Computed values

With r2SCAN meta-GGA, we obtain for CaPdIn₃ (Pnma) a cell volume per atom of 23.7 Å³ per atom.
Calculations on CuInZrTe2S (Cmcm) with r2SCAN meta-GGA yield a B/G ratio of 1.53, a speed of longitudinal sound waves of 3.35 km/s, a transverse acoustic velocity of 1.98 km/s, a Debye velocity of 2.19 km/s, a T_D of 223 K and a glass limit of κ_lat of 0.48 W m-1 K-1.
With r2SCAN meta-GGA, we obtain for NbIrAuZn (P4mm) a shortest Ir–Zn distance of 2.63 Å, a shortest Nb–Ir distance of 2.72 Å and a shortest Au–Zn distance of 2.75 Å.
Calculations on BaCdSbCl (P4/nmm) with r2SCAN+rVV10 yield a density of states at the Fermi level with spin-orbit coupling of 0.014 per eV per atom.
Calculations on NaSr₃PtO₆ (R3̄c) with r2SCAN meta-GGA yield a ρλ along the worst axis of 66.6 ×10⁻¹⁶ Ω m² and a spin polarization of the current of -99 %.
Calculations on Zr₂Ir₂In (P4/mbm) with r2SCAN meta-GGA yield a cell volume per atom of 19.0 Å³ per atom.
Calculations on AgVS₂ (P6₃/mmc) with r2SCAN meta-GGA yield an electric field gradient (EFG) V_zz at sulfur nuclei of 3.32 ×10²¹ V/m², a (V_xx − V_yy)/V_zz at the S site of 0.12, a magnitude of C_Q(S) of 5.57 MHz and a maximum sulfur nuclear quadrupole resonance (NQR) frequency of 2.79 MHz.
With r2SCAN meta-GGA, we obtain for ScZr₄Zn (P4/mmm) a width of the hyperbolic frequency range of 0.00 eV and a mean ε2 over 800–2500 nm (interband only, no Drude term) of 38.
With r2SCAN meta-GGA, we obtain for Sr2AgIn4Ga3 (P-4m2) a width of the hyperbolic frequency range of 0.00 eV and a mean ε2 over 800–2500 nm (interband only, no Drude term) of 28.
With r2SCAN meta-GGA, we obtain for Ba₂Pd₂Ge (Fdd2) a Q_LSP (−ε′/ε″) at 633 nm of 0.28, a solar absorptance α_s (opaque) of 48 %, a luminous transmittance of a 10 nm thick film of 36 %, a width of the hyperbolic frequency range of 0.00 eV and a mean ε2 over 800–2500 nm (interband only, no Drude term) of 28.
With r2SCAN meta-GGA, we obtain for Ca₂AlVO₆ (P2₁/c) a shortest V–O distance of 1.87 Å, a shortest Al–O distance of 1.89 Å and a shortest Ca–O distance of 2.35 Å.
With r2SCAN+rVV10, we obtain for GaSbTe₃ (P2₁/m) an effective mass of holes in the b direction of 0.28 m_e, a hole effective mass at 10 degrees from the crystallographic a direction of 0.69 m_e and an effective mass of holes at 10° to the ab-plane normal of 2.0 m_e.
Calculations on Ca₂RhPt₃Ge₄ (P4̄m2) with r2SCAN meta-GGA yield a mean atoms-in-molecules (AIM) charge on Ca of 1.45 e, a mean atoms-in-molecules (AIM) charge on Rh of -0.49 e, a mean atoms-in-molecules (AIM) charge on Pt of -1.20 e and a mean atoms-in-molecules (AIM) charge on Ge of 0.30 e.
With r2SCAN+rVV10, we obtain for C₁₂H₁₂Br₄CuN₂ (P1̄) a N 2p electron count per atom (filled states) of 3.4, a centroid of the occupied N 2p PDOS (E_VBM = 0) of -5.74 eV, a H 1s electron count per atom (filled states) of 0.7, a centroid of the occupied H 1s PDOS (E_VBM = 0) of -6.01 eV, a Cu 3d electron count per atom (filled states) of 9.4 and a centroid of the occupied Cu 3d PDOS (E_VBM = 0) of -2.52 eV.
With r2SCAN+rVV10, we obtain for Pb₂Cu₃Cl₈ (C2/m) a heat of formation of -0.99 eV/atom.
With r2SCAN meta-GGA, we obtain for Sr₂MgPt₂ (Immm) a magnitude of C_Q(Mg) of 13.4 MHz and a maximum magnesium nuclear quadrupole resonance (NQR) frequency of 3.67 MHz.
With r2SCAN+rVV10, we obtain for C₁₀H₁₉Cl₂N₅O₂ (P1̄) a mean Bader atomic volume of carbon of 7.8 Å3, a mean Bader atomic volume of hydrogen of 4.7 Å3, a mean Bader atomic volume of oxygen of 17.4 Å3, a mean Bader atomic volume of nitrogen of 13.5 Å3 and a mean Bader atomic volume of chlorine of 35.7 Å3.
With r2SCAN+U, we obtain for MnSb₂O₆ (manganese antimonate) (P321) an O 2p electron count per atom (filled states) of 5.1 and a centroid of the occupied O 2p PDOS (E_VBM = 0) of -3.78 eV.
With r2SCAN meta-GGA, we obtain for Mg₁₃Fe (C2/m) a mean Bader atomic volume of magnesium of 16.1 Å3 and a mean Bader atomic volume of iron of 82.0 Å3.
With r2SCAN+rVV10 shifted to the HSE06 gap, we obtain for Cs₂CuCl₃ (C2/c) a static refractive index n(0) of 1.69, an electronic dielectric constant of 2.85, a n at 589 nm of 1.71, a long-wavelength Δn of 0.047, a birefringence (λ = 589 nm) of 0.051 and a constringence of 41.
Calculations on perovskite YbCoO₃ with HSE06 hybrid DFT yield a calculated VBM–CBM gap of 3.14 eV.
With r2SCAN meta-GGA, we obtain for La₃Rh₉P₂ (P3̄m1) a shortest Rh–P distance of 2.22 Å and a shortest La–Rh distance of 3.02 Å.
With r2SCAN meta-GGA, we obtain for Ti₈GeSb₂ (C2/m) a shortest Ti–Ge distance of 2.65 Å, a first-neighbor distance r(Ti–Ti) of 2.71 Å and a shortest Ti–Sb distance of 2.79 Å.
With r2SCAN meta-GGA, we obtain for La₂B₅ (P2₁/c) a first-neighbor distance r(B–B) of 1.62 Å and a shortest La–B distance of 2.75 Å.